First-principles data

BaSr3Be4F16 (space group P-4)
functional: r2SCAN+U, scaled to measurement
r²SCAN+U emission energy E$_{em}$ of Mn²⁺: 2.58 eV

Li$_2$CuAs (lithium copper arsenide) (space group #216)
functional: r2SCAN+rVV10
shear elastic modulus: 48 GPa
modulus of elasticity: 117 GPa

MgSnN$_2$ (magnesium tin nitride) (space group #33)
functional: DFT-r2SCAN
formation enthalpy: -0.50 eV/atom

inverse spinel dizinc stannate (space group #74)
functional: DD-r2SCANH with spin-orbit coupling
smallest vertical gap relative to the band gap E$_g$, both from DD-r2SCANH: 0.00 eV

AgInSi$_2$O$_6$ (space group #15)
functional: DFT-r2SCAN
K$_0$: 121 GPa

Li$_2$MnSnO$_4$ (lithium manganese tin oxide) (space group #76)
functional: r2SCAN+U
K$_0$: 95 GPa

Co$_2$Ga$_2$SnGe (cobalt gallium tin germanide) (space group #160), (01$\bar{1}$5)-oriented surface, spin polarisation off
functional: DFT-PBEsol
specific surface energy: 1.15 J m⁻²

weberite-type La$_3$NbO$_7$ (space group #62)
functional: DFT-HSE06
magnetization M: 0.00 μ_B/atom